(0 1 1)-oriented Li2Ga2GeS6 surface [Fdd2, #43] / r2SCAN meta-GGA / surface energy γ: 0.41 J m-2
(1 1 0)-oriented KGe3Te4 surface [Cmmm, #65] / r²SCAN+rVV10 (remark: perhaps lowered by a distortion) / surface energy γ: 0.20 J m-2
silver tin selenide (AgSn2Se3) [C2/m, #12], (1 3 1) slab / r²SCAN+rVV10 / surface energy γ: 0.45 J m-2
(1 0 0)-oriented ordered Ba0.875Ca0.125O2 surface [Cm, #8] / DFT (PBEsol) / surface energy γ: 0.30 J m-2
Ba3Lu4O9 [R32], (10-17) surface / r²SCAN+rVV10 / surface energy γ: 1.28 J m-2
(1 1 2)-oriented ThFe2SiC surface [Cmcm, #63] / r²SCAN+rVV10 / surface energy γ: 1.91 J m-2
hafnium germanide (Hf3Ge2) [P4/mbm, #127], (2 1 1) slab / DFT (PBEsol) / surface energy γ: 1.96 J m-2
Y16Zn7CrS32 [P-43m], (210) surface / r2SCAN meta-GGA (remark: may be polar) / surface energy γ: 0.77 J m-2
(0001)-oriented PrSiI surface [P-3m1, #164] / r²SCAN+rVV10 / surface energy γ: 0.12 J m-2
Be2GeSiP4 [I-4], (100) surface / r²SCAN+rVV10 / surface energy γ: 1.39 J m-2
magnesium iron oxide (MgFe2O4) [P4_122, #91], (2 1 0) slab / r²SCAN+U / surface energy γ: 1.61 J m-2
(1 0 -2)-oriented NaBrO2 surface [P2_1/c, #14] / r2SCAN meta-GGA / surface energy γ: 0.00 J m-2
Ba5Pd2 intermetallic [C2/c, #15], (1 0 0) slab / r2SCAN meta-GGA / surface energy γ: 0.35 J m-2
tantalum chromium carbide (Ta2Cr2C3) [R-3m, #166], (10-17) slab / r2SCAN meta-GGA / surface energy γ: 1.76 J m-2
lithium palladium bromide (Li2PdBr4) [C2/m, #12], (1 1 -1) slab / r²SCAN+rVV10 / surface energy γ: 0.24 J m-2
(0 0 1)-oriented Zn2Si2AsP3 surface [C2, #5] / r²SCAN+rVV10 / surface energy γ: 1.15 J m-2